Ca2Pd3O8 (calcium palladium oxide) (space group R-3m)
functional: DFT (r2SCAN)
D_calc: 5.24 g/cc
energy above the convex hull of competing phases: -9 meV per atom
E_coh: 4.45 eV per atom